First-principles data

Ge(110) surface with each topmost Ge atom bonded to one H atom, etch step (*Ge)(*GeH)2GeH + NF2(g) → (*Ge)(*GeH)2Ge• + NHF2(g) (NF2• taking H), simulation box with 1.36 nm² in-plane area
functional: rev-vdW-DF2//r2SCAN+rVV10
remark: r2SCAN+rVV10 missed its lab check on barriers; semilocal DFT tends to lower or remove radicals' barriers
intrinsic activation barrier (referenced to the adsorbed reactants): 0.07 eV
TS energy relative to isolated reactants: -0.05 eV
reverse activation energy relative to the adsorbed products: 0.46 eV
largest forward energy span between any two states of the reaction profile, including desorption: 0.23 eV

dimer-reconstructed Si(100)-(2×1) surface with each dimer atom capped by one Cl, etch step (*Ge)SiCl3 + *Si-Cl → *Ge-*Si + SiCl4(g), where the two that stay were already bonded before the step (SiCl4 leaving, with a neighbour's Cl; once the site has reacted with 2 Cl2; Ge in place of two of the site's Si neighbours), periodic surface cell, 1.18 nm² in area
functional: r2SCAN+rVV10
remark: this method missed its lab check on barriers; includes the strain of a crowded layer
Ea: 0.39 eV
reverse activation energy from the adsorbed products: 1.19 eV
effective activation energy Ea,eff (largest uphill climb from any state to a later one, desorption included): 0.39 eV

α-cristobalite SiO2(101) with 4.9 single silanols per nm², reaction O-Hf(OiPr)3* → O-HfH(OiPr)2* + Me2C=O (β-hydride elimination; following O-H* + Hf(OiPr)4 → O-Hf(OiPr)3* + iPrOH; the grafted Hf is bonded to one O and one OH of the surface), 1.63 nm² cell
functional: rev-vdW-DF2//r2SCAN+rVV10
remark: not checked against measurements
Ea: 1.64 eV
reverse activation energy relative to the adsorbed products: 0.02 eV
maximum rise in energy from any state to a later one on the full reaction and desorption profile: 2.59 eV